According to DD-PBE0 on HSE06 geometries, the vacancy-aluminum pair (V<sub>Ga</sub>–Al<sub>Ga</sub>) in alpha-GaN (charge 0, spin 3/2, about Cs symmetry, nucleus: Ga with 4 N at 1.93 to 1.95 Å, 1.93 Å from the atom with the most spin, mean of 2 alike) has a ⁶⁹Ga quadrupole coupling constant of -6.99 MHz and a Voronoi atomic spin population ρ of -0.002 electrons.
According to HSE, the vacancy-germanium pair (V<sub>Ga</sub>–Ge<sub>Ga</sub>) in β-Ga<sub>2</sub>O<sub>3</sub> (charge -1, spin 1/2, on the Ga site with 4 O at a mean 1.84 Å and the Ga site with 4 O at a mean 1.84 Å, about Cs symmetry, nucleus: Ga with 6 O at 1.91 to 2.05 Å, 2.05 Å from the atom with the most spin, mean of 2 alike) (remark: this charge is never the stable one) has a ⁶⁹Ga quadrupole coupling constant of 11.7 MHz, an asymmetry of the EFG tensor of 0.48, a Voronoi atomic spin population ρ of -0.005 electrons, a l = 0 projected spin population in the atom's PAW sphere of -0.005 electrons, a p-projected spin magnetization within the atom's PAW sphere of -0.005 electrons and a d-orbital spin population in the atom's PAW sphere of 0.003 electrons.
At the PBEsol on HSE06 geometries level, Hf on In's site next to a vacancy of Ga in InGaZnO4 [P2/m] (Ga and Zn ordered in rows, charge -1, spin 1/2, on the In site with 6 O at a mean 2.19 Å, about C1 symmetry, nucleus: Ga with 5 O at 1.80 to 2.17 Å, 2.17 Å from the atom with the most spin) shows a ⁶⁹Ga quadrupole coupling constant of -15.7 MHz and a Voronoi atomic spin population ρ of -0.006 electrons.